{"compound": "six-layer hexagonal barium ruthenate", "system": "Ba-site Lu (site 2 of 2), 1 in 6", "method": "BEEF-vdW", "density of states within about 0.4 eV of the Fermi level [states/eV per atom]": 0.671}
{"compound": "TiMoS2SeTe", "space_group": "Pm", "method": "r2SCAN+D3(BJ)", "volume [Å³ per atom]": 20.9}